Computed values

## ordered Ga0.5Al0.5P (P3m1), -1.2% biaxial strain in the (11-20) plane
PBE results
lattice parameter a: 3.856 Å
unit-cell parameter c: 6.313 Å
density: 3.210 g/cm³
average nearest-neighbor distance: 2.364 Å
distance from aluminum to the closest atom in its first coordination shell: 2.361 Å
distance from aluminum to the furthest atom in its first coordination sphere: 2.372 Å

## TaMoN2 (P3m1), -1% uniaxial strain along [0001]
r²SCAN results
lattice parameter a: 2.897 Å
unit-cell parameter c: 11.42 Å
density: 12.20 g/cm³
average nearest-neighbor distance: 2.182 Å
distance from molybdenum to the closest atom in its first coordination shell: 2.141 Å
distance from molybdenum to the furthest atom in its first coordination sphere: 2.221 Å

## HfS2 (Pca21)
r²SCAN results
lattice parameter a: 6.372 Å
lattice parameter b: 6.054 Å
unit-cell parameter c: 6.154 Å
density: 6.788 g/cm³
average nearest-neighbor distance: 2.526 Å
expt.: HfS2 (P-3m1): density = 6.03 g/cm³

## LaCrTeO6 (P-31c)
r²SCAN results
lattice parameter a: 5.169 Å
unit-cell parameter c: 10.41 Å
density: 5.716 g/cm³
average nearest-neighbor distance: 1.993 Å
distance from lanthanum to the closest atom in its first coordination shell: 2.448 Å
distance from lanthanum to the furthest atom in its first coordination sphere: 2.448 Å